First-principles data

TaSiC2 (Pm, no. 6), uniaxial ε_[001] = -2.25%, ε⊥ = 0 | GGA-PBE | density of states within about 0.4 eV of the Fermi level 0.342 states/eV per atom | energy relative to the unstrained cell 6.421 meV/atom | uniaxial stress, positive in tension -7.426 GPa
Ti2ZrMoS8 (C2/m, no. 12) | GFN1-xTB (tight binding) | density of states within about 0.4 eV of the Fermi level 0.796 states/eV per atom | shear modulus (Hill average) 14.50 GPa | Young's modulus (Hill average) 36.85 GPa
divanadium carbide (V2C) (Fd-3m, no. 227) | GGA-PBEsol | density of states within about 0.4 eV of the Fermi level 0.935 states/eV per atom
CoCu5Sn6 (R-3, no. 148) | GGA-PBE | density of states within about 0.4 eV of the Fermi level 0.457 states/eV per atom